Computed values

## bare Ru(0001) slab, reaction Ir(acac)3 → C15H20IrO6* + H* (by C-H scission; Ir(acac)3 = tris(acetylacetonato)iridium) at a full inhibitor layer of (dimethylamino)trimethylsilane (bound by SiMe3(NMe2) → SiC5H14N* + ½ H2; 1.9 per nm²), 1.57 nm² cell
r2SCAN+rVV10 results
remark: an unconfirmed saddle; may include the layer's own decomposition; the inhibitors move aside, over an unknown barrier
interatomic distance between the reacting hydrogen and ruthenium atoms at the transition state: 1.72 Å